- CuCoNi2Al4 [Pmmm], +2% uniaxial strain parallel to [010]: DFT (PBEsol) density of states within about 0.2 eV of the Fermi level 0.458 states/eV per atom, energy relative to the unstrained cell 1.537 meV/atom, uniaxial stress, positive in tension 2.028 GPa
- rock-salt LaS [Fm-3m], -1% biaxial strain in the (001) plane: DFT (PBE) density of states within about 0.2 eV of the Fermi level 0.574 states/eV per atom, mean Fermi velocity 6.888 10⁵ m/s, energy relative to the unstrained cell 3.654 meV/atom, mean in-plane stress, positive in tension -2.286 GPa
- C54 TiSi2 [Fddd], ε_biax = +2% in the (001) plane: DFT (PBEsol) density of states within about 0.2 eV of the Fermi level 0.363 states/eV per atom, energy relative to the unstrained cell 10.71 meV/atom, mean in-plane stress, positive in tension 6.096 GPa
- Ag3BO3 [R32], uniaxially strained by +2.4% along [0001], zero transverse strain: DFT (PBEsol) (remark: doubtful: the average over energy may be far from the value at the Fermi level itself, and can even change the other way) density of states within about 0.2 eV of the Fermi level 0.247 states/eV per atom